DFT results

Calculations on CsHg2TlTe4 (space group I222, no. 23) with HSE yield a calculated band gap of 1.81 eV.
With DD-r2SCANH, we obtain for C8H2Cl4O4 (space group C2/m, no. 12) (under 1.5 GPa) a calculated band gap of 5.90 eV.
As measured, unstrained NbTe2 (C2/m) has a band gap of 0 eV (a metal, no gap). With r2SCAN+D3(BJ)-ATM, we obtain for NbTe2 (space group P-6m2, no. 187) (under uniaxial strain of -3% in the [1-100] direction, other dimensions fixed) a calculated band gap of 0.00 eV.
With HSEsol, we obtain for AgAlSiS4 (space group C2, no. 5) a calculated band gap of 3.07 eV.
With HSE06+D3, we obtain for C10H7As3 (space group P-1, no. 2) a calculated band gap of 2.20 eV.
With HSE, we obtain for V2Pb (space group I4/mmm, no. 139) a calculated band gap of 0.00 eV.
Calculations on Sn5S6Te4 (space group P3m1) (-1.6% biaxial strain in the (0001) plane) with HSE06+D3(BJ) yield a calculated band gap of 0.00 eV.
Calculations on SrCu (space group R-3m, no. 166) (under biaxial strain of +1.5% in the (0001) plane) with SCAN yield a calculated band gap of 0.00 eV.
With HSE, we obtain for Ag2ZnAlTe4 (space group C2, no. 5) a calculated band gap of 0.00 eV.
With r2SCAN+SOC, we obtain for Sc5HfN5 (space group C2/m, no. 12) (under 9 GPa) a calculated band gap of 0.00 eV.
Calculations on SrCaSb (space group I4/mmm) with r2SCAN0 yield a calculated band gap of 1.34 eV.
Calculations on ScRuSn5 (space group P4/mmm) with r²SCAN yield a calculated band gap of 0.00 eV.